trigonal Ca₂MgCu₂ (space group P3̄m1, no. 164), neutral point defect v(Cu), 30-atom host supercell by LDA → average DOS within approximately ±0.4 eV of the Fermi level 0.668 states/eV per atom
Co2AlSi2 (space group P-3m1), W substituting for Co, 1 in 12 by r2SCAN+SOC → average DOS within approximately ±0.4 eV of the Fermi level 0.382 states/eV per atom